Crystal; Space group; Case; Theory; Remark; Result
gaseous GeMe3(dmae); -; name: (2-dimethylaminoethoxy)trimethylgermane; binary-encounter-Bethe (BEB) theory on G0W0 levels//ωB97X-D3(BJ); not checked against measurements; "total cross section for ionization by electron impact at 10 eV 0.259 Å²; total cross section for ionization by electron impact at 12 eV 1.23 Å²; total cross section for ionization by electron impact at 15 eV 3.90 Å²; total cross section for ionization by electron impact at 20 eV 10.5 Å²; total cross section for ionization by electron impact at 30 eV 20.1 Å²; total cross section for ionization by electron impact at 50 eV 27.8 Å²"
Mo; Im-3m; Ta-N pair (Ta on Mo's site and interstitial N), 108-site supercell, 3.55 Å apart, sharing 2 host neighbours, N beside 6 Mo; RPBE on rescaled r2SCAN geometries; not checked against measurements; binding energy of the complex (positive if association is favoured) 0.036 eV
In_i in amorphous Ni60Nb40; -; relaxed from the largest voids, mean over sites; DFT (r2SCAN); "not checked against measurements; a learned potential made the glass"; "E_sol vs. bulk In 1.10 eV; transition-state solution energy for the easiest hop, relative to bulk indium 2.56 eV"
reaction Cu(hfac)(vtms)* → Cu(vtms)* + hfac* on Al-terminated θ-CuAl2(001) precovered with 1.6 CH3CH(CH2)CH3 per nm²; -; 1.83 nm² cell, hfac: hexafluoroacetylacetonate, vtms: vinyltrimethylsilane, SiC5H12; optB88-vdW//rev-vdW-DF2; "the same calculation in rev-vdW-DF2 missed its lab check on clean surfaces' barriers; the layer has a lower arrangement that the search missed"; "intrinsic activation energy of the surface step, from the adsorbed reactant 0.20 eV; transition-state energy relative to the gas-phase reactant -3.89 eV"
ruthenium metal; P6_3/mmc; Cu_Ru + H_i defect complex, 96-site supercell, 3.56 Å apart, sharing 2 host neighbours, H beside 6 Ru; DFT (r2SCAN); not checked against measurements; binding energy of the complex (positive if association is favoured) -0.005 eV
4H-carborundum; -; defect pair of fluorine in an interstitial position and a scandium atom occupying a silicon lattice site, 4H polytype, charge -1, spin 1/2, on the quasi-cubic site of Si, about C1 symmetry, nucleus: Si with 1 F at 1.88 Å and 4 C at 1.89 to 1.97 Å, 1.92 Å from the atom with the most spin; PBEsol on HSE06 geometries; this charge is never the stable one; site spin magnetisation (Voronoi-cell integration) 0.005 electrons
Cs adatom on free-standing 1H-WS2 monolayer with a WS_6 vacancy, one W removed with all six nearest S; -; -; HSE06+rVV10 on r2SCAN+rVV10 geometries; "not checked against measurements; the empty opening is metastable; leaving the opening costs more"; out-of-plane migration barrier through the layer from the landing site 1.70 eV
Mo(NH3)P(PF3)* → MoP(PF3)* + NH3* on the Mo/N-terminated β-Mo2N(001) surface; -; -; harmonic transition-state theory on r2SCAN+rVV10//rev-vdW-DF2; the same calculation in rev-vdW-DF2 missed its lab check on barriers; "log10 k_f(200 °C) in s⁻¹ 6.3; log10 k_f(300 °C) in s⁻¹ 7.6; log10 k_f(400 °C) in s⁻¹ 8.5"
polar orthorhombic (Pca21) HfO2 with La on 6.25% of the cation sites and compensating vacancies on 1.56% of the O sites; -; clamped to the polar phase's (001) plane at +3% biaxial strain, in its own lowest orientation, one quasi-random Hf30La2O63 cell; DFT (r2SCAN); not checked against measurements; "shortest lattice parameter of the pseudocubic cell 5.020 Å; pseudocubic lattice parameter b_pc, with a_pc ≤ b_pc ≤ c_pc 5.208 Å; longest pseudocubic lattice parameter 5.439 Å"
amorphous InGaZnO4 (cooled at 3 K/ps); -; "H atom (neighbours Zn at 1.56 Å (which has 3 O); nearest O at 2.57 and 2.69 Å) at an O vacancy holding one H (charge -1; as H on metal; the missing O was bonded to 1 In, 1 Ga and 1 Zn; nearest metals Ga at 1.6 Å, In at 1.9 Å, Zn at 1.9 Å, Ga at 3.2 Å and In at 3.5 Å)"; DFT (r2SCAN); "such values missed their lab check, which had only other elements; a learned potential made the glass; metals trap two of the electrons, and in HSE06 such forms are almost never as stable as charge +1; includes a lasting rearrangement of the glass"; "quadrupolar coupling C_Q(²H) 0.061 MHz; quadrupolar asymmetry 0.09"
gas-phase ligand exchange PtH(MeCp)(CH3)2 + AlH3 → PtH2(MeCp)(CH3) + AlH2(CH3); -; -; ωB97M-V//ωB97X-D3(BJ); not checked against measurements; relative enthalpy ΔH of the singlet TS in step 1 of 2 at 298 K (separated reactants as zero) 28.0 kJ/mol
In-Ga-Zn oxide (amorphous, 3:2:1 metal atomic ratio); -; "O atom (neighbours Ga at 1.84 Å (which has 4 O), In at 2.12 Å (5 O), In at 2.21 Å (6 O); 2.47 Å from the defect) at an O vacancy (charge 0; the missing O was bonded to 2 In and 2 Ga; nearest metals Ga at 1.7 Å, Ga at 1.8 Å, In at 2.0 Å, In at 2.4 Å and In at 3.5 Å), 1 eV broadening, energy scale calibrated to ZnO's measured peak"; r2SCAN with half a core hole; "not checked against measurements; a learned potential made the glass; includes a lasting rearrangement of the glass"; "peak absorption cross section at the oxygen K edge (1st peak out of 3) 1.14 Mb; peak absorption cross section at the oxygen K edge (2nd peak out of 3) 0.91 Mb; maximum cross-section of the 3rd of 3 peaks in the O K-edge absorption spectrum 0.90 Mb"
cyclo[CHCHCHCHCHCHCHCH](ads) → cyclo[CCHCHCHCHCHCHCH](ads) + H(ads) on Al/Cu-terminated CuAl(001) (η2 phase, axes b < c < a); -; -; harmonic transition-state theory on optB88-vdW//rev-vdW-DF2; "the same calculation in rev-vdW-DF2 missed its lab check on barriers; a much lower path may exist"; "log10 k_f(200 °C) in s⁻¹ -4.4; log10 k_f(300 °C) in s⁻¹ -1.3; log10 k_f(400 °C) in s⁻¹ 0.9; log10 of the reverse rate constant in s⁻¹ at 300 °C, per site at unit coverages 2.2; log10 of the reaction probability per gas-surface collision at 300 °C 0.0"
(31-44) twin boundary in hcp Ti; -; -; DFT (r2SCAN); "not checked against measurements; r2SCAN puts another bulk phase lower; may depend on the cell's size"; W_sep referenced to bulk-cut surfaces after relaxation 3.35 J m-2
substrate-free film of 6 cation layers cut parallel to (001) from crystalline TiO2 of the α-PbO2 structure type (Pbcn); -; indexed on a 4.5 × 5.5 × 4.9 Å cell, 2×1 cell, with 2 HF taken up on each face per 50 Å² cell; LDA on r2SCAN+rVV10 geometries; "not checked against measurements; sensitive to the arrangement of H"; unsigned vacuum potential jump ΔV_vac between opposite faces 0.00 eV
clean Re(0001); -; reaction WCl5 → WCl4* + Cl* (dissociative adsorption), 1.05 nm² cell; r2SCAN+rVV10; -; "ZPE contribution to the surface reaction barrier E_a, referenced to the adsorbed reactant 0.00 eV; zero-point correction to E_TS, with the separated reactants as the zero of energy 0.02 eV; ΔE_ZPE of adsorption, prior to reaction 0.02 eV; ZPE correction to the reaction energy, separated reactants → product 0.02 eV"
reaction Ir(EtCp)(cod)* → Ir(EtCp)* + cod* on Ir(211) precovered with 7.7 O per nm²; -; 1.82 nm² cell, cod: 1,5-cyclooctadiene; harmonic transition-state theory on rev-vdW-DF2; "this method missed its lab check on clean surfaces' barriers; any barrier to entering the layer is left out; may be too fast, as any rise to the separated fragments isn't counted"; log10 γ (reaction probability per gas-phase collision with the surface, no blocking by the layer, 300 °C) 0.0
diamond (carbon); -; Vac_{C}-mediated Sb_{C} diffusion, path: the lowest for long-range travel, charge -1; DFT (PBEsol); "depends on the cell's size; the same calculation in r2SCAN missed its lab check"; "lowest principal value of the elastic dipole difference, saddle point minus orientation-averaged ground state (positive = expansive) -26.7 eV; ΔP_2 (ΔP_1 ≤ ΔP_2 ≤ ΔP_3), principal values of the saddle-point elastic dipole minus the orientation-averaged ground-state dipole, positive = expansive 28.5 eV; largest principal value of the saddle-point elastic dipole tensor relative to the orientationally averaged ground-state dipole tensor (positive for lattice expansion) 47.3 eV"
(0001) surface of β-Si3N4 covered with NH2 (6.0 nm⁻²) and NH (6.0 nm⁻²); -; "reaction N-Si(SiCl3)(NH2)2* + NH3 → N-Si(NH2)3* + SiHCl3 (co-reactant's ligand exchange; following N-H* + Si2Cl6 → N-Si(SiCl3)Cl2* + HCl and then N-Si(SiCl3)Cl2* + NH3 → N-Si(SiCl3)Cl(NH2)* + HCl and then N-Si(SiCl3)Cl(NH2)* + NH3 → N-Si(SiCl3)(NH2)2* + HCl; the grafted Si is bonded to one NH of the surface; SiCl3 = trichlorosilyl), 1.50 nm² cell"; transition-state theory on HSE06-D3(BJ)//r2SCAN+rVV10; r2SCAN+rVV10 missed its lab check on barriers; "log10 of the reaction rate per free site (s⁻¹) from the gas phase at 1 Torr and 100 °C -3.6; log10 of the reaction rate per free site (s⁻¹) from the gas phase at 1 Torr and 200 °C -2.6; log10 of the reaction rate per free site (s⁻¹) from the gas phase at 1 Torr and 300 °C -1.9; log10 of the reaction rate per free site (s⁻¹) from the gas phase at 1 Torr and 400 °C -1.4; base-10 log of the elementary-step rate constant, in s⁻¹, from the adsorbed initial state at 100 °C 1.1; base-10 log of the elementary-step rate constant, in s⁻¹, from the adsorbed initial state at 200 °C 3.2"
alpha-quartz silicon dioxide; P3_221; defect pair of hydrogen in an interstitial position and a sulfur atom occupying an oxygen lattice site, charge 0, spin 1/2, about C1 symmetry, nucleus: O with 2 Si at 1.61 Å, 2.57 Å from the atom with the most spin; r2SCAN on HSE06 geometries; "this charge is never the stable one; in a test radical the isotropic part was over 25% off the all-electron value"; "isotropic hyperfine parameter a for ¹⁷O -8.38 MHz; ¹⁷O anisotropic HFCC A_aniso (A∥ = A_iso + 2A_aniso) -3.54 MHz"
α-aluminium oxide; R-3c; defect pair of a fluorine atom occupying an oxygen lattice site and a carbon atom occupying an aluminum lattice site, charge +3, C1 symmetry, local vibrational mode: the 2nd highest of 3; HSE06 at r2SCAN's lattice; its lab check passed, but had no case like this; harm. freq. 1433 cm^-1
Si2N2O; Cmc21; F on O's site next to N on O's site, charge +1, spin 1/2, about Cs symmetry; DD-PBE0 on HSE06 geometries; -; "total net spin on fluorine atoms 0.00 electrons; total net spin on nitrogen atoms 0.98 electrons; total net spin on oxygen atoms 0.01 electrons; total net spin on silicon atoms 0.01 electrons"
gas-phase oxidative addition NbHCp2 + NH3 → NbH2(NH2)Cp2; -; -; ωB97X-D3(BJ); -; "d(N–H) of the broken bond in the product 2.16 Å; product Mayer bond order for the broken nitrogen–hydrogen bond 0.00; Nb–N internuclear separation for the product's new bond 2.07 Å; Mayer bond order (MBO) of the newly formed Nb–N bond in the product 1.04; Nb–H internuclear separation for the product's new bond 1.73 Å; Mayer bond order (MBO) of the newly formed Nb–H bond in the product 0.84"
hydroxylated rutile SnO2(110) slab, 4.7 terminal OH and 4.7 μ-OH per nm²; -; "Si atom (in Cl5Si2; bonded to 3 Cl and Si) of the adsorbed product of the step O-H* + Si2Cl6 → O-Si(SiCl3)Cl2* + HCl (SiCl3 = trichlorosilyl), coverage 0.78 per nm²"; r2SCAN+rVV10; the product may have lower forms; "minimum Si–Cl bond length 2.03 Å; Si-Cl bond length (max) 2.05 Å; Si–Si bond length 2.33 Å; perpendicular height above the outermost heavy atom of the adsorbate-free substrate 3.0 Å"